DFT results

We ran r2SCAN on the (0001) trigonal AlSi$_3$C$_3$N surface (#156) (remark: may be polar) and found that its surface energy per unit area is 3.81 J m-2.
When NiAs-type MnSb is calculated with r2SCAN, the calculated energy gap is 0.00 eV.
When monoclinic VOSe (#11) is calculated with r²SCAN+rVV10, the density ρ is 4.88 g/cm3, the formation energy ΔE$_{cp}$ relative to the most competing phases is 127 meV atom⁻¹, the atomization energy per atom is 5.16 eV per atom and the Fermi-level density of states is 0.13 per eV per atom.
We ran r2SCAN on hexagonal Rh$_4$SbTe$_3$ (#194) and found that its bulk modulus K is 139 GPa.
When trigonal Sb$_2$Te$_3$ (#164) is calculated with vdW-DF3-opt2, the E$_{form}$ is -0.10 eV per atom. Experimentally, Sb2Te3 (rhombohedral, R-3m) has a formation enthalpy of -56.5 kJ/mol (298 K).
We ran r²SCAN+rVV10 on ScMn3P3 (Cm) and found that its average volume per atom is 15.4 Å³ per atom.
We ran r2SCAN on triclinic YCo$_3$Ti$_2$N$_4$ (#1) (remark: the magnetic order is undecided) and found that its largest atom-resolved magnetic moment is 2.13 μ_B, its spontaneous magnetization is 0.60 T, its absolute value of the spin polarization at E$_F$ is 49 % and its energy gain of the FM state over the most stable alternative spin configuration is 0.0 meV per magnetic atom.
We ran r2SCAN on the (001) surface of Fe3Al5 (P4/mmm) and found that its surface energy per unit area is 1.35 J m-2.
When monoclinic Zn$_2$PdBr$_6$ (#12) is calculated with optB86b-vdW, the average volume per atom is 29.8 Å³ per atom.
We ran r2SCAN on Cs4NaPbNS3 (Cmcm) and found that its density ρ is 4.22 g/cm3, its formation energy ΔE$_{cp}$ relative to the most competing phases is 306 meV atom⁻¹, its atomization energy per atom is 2.76 eV per atom and its Fermi-level density of states is 0.28 per eV per atom.
We ran r2SCAN on Cu2PtRuO5 (P2/m) and found that its density ρ is 7.42 g/cm3, its formation energy ΔE$_{cp}$ relative to the most competing phases is 215 meV atom⁻¹, its atomization energy per atom is 4.43 eV per atom and its Fermi-level density of states is 0.53 per eV per atom.
When tetragonal KNa$_{13}$LaTcSi$_4$O$_{20}$ (#82) (start: HSE06) is calculated with GW (G0W0 from HSE06), the calculated energy gap is 4.27 eV.